DFT results

1. 4H-SiC (P63mc), Mg on Si's site next to a vacancy of C, 4H polytype, charge -2, Cs symmetry, local vibrational mode: the 2nd highest of 3, mostly of atoms other than the defect's Mg, in a phonon gap: r²SCAN kinetic energy fraction of the mode localized on the larger contributor of the 2 C neighbors at 2.10 Å from the defect Mg 0.31, lesser of the fractional contributions to the mode kinetic energy from the 2 C neighbours 2.10 Å away from the Mg of the defect 0.23, fractional contribution of the defect's magnesium atom to the kinetic energy of the mode 0.05